Computed values

| crystal | symmetry | case | theory | remark | result |
|---|---|---|---|---|---|
| aluminum nitride (AlN) | - | Be_Al–Mg_Al complex, charge -1, spin 1/2, about Cs symmetry, nucleus: Al with 4 N at 1.87 to 1.92 Å, 2.79 Å from the atom with the most spin | r2SCAN on HSE06 geometries | the sign means little, as η is near 1 | ²⁷Al quadrupolar coupling constant 3.78 MHz |
| alpha-Al2O3 | R-3c | La on Al's site next to Zr on Al's site, charge +2, spin 1/2, about C1 symmetry, nucleus: Al with 6 O at 1.78 to 2.03 Å, 1.97 Å from the atom with the most spin | r2SCAN on HSE06 geometries | - | ²⁷Al quadrupolar coupling constant 5.25 MHz; integrated spin magnetization in the atom's Voronoi volume -0.006 electrons |